Formula & Space group & Case & Theory & Remark & Result \\
\hline
Pt7PdTe12 & Pm, #6 & - & DFT (r2SCAN) & - & mean density of states in a window of roughly ±0.4 eV centred on EF 0.311 states/eV per atom \\
AuGaSe2 & Pna21 & (010) surface, 8.5 Å film & DFT (LDA) & - & ionization potential (IP) 5.8 eV \\
Nb3S & C2, #5 & Se at the S position (Se_S), 1 out of 8 & N12 & doubtful: it includes the strain energy of another functional's geometry & substitution energy 0.8 eV \\
Ga4CuRh3 & C2/m, #12 & Co at the Rh position (Co_Rh) (12-fold site), 1 out of 12 & hybrid DFT (HSE06) & - & substitution energy 1.7 eV \\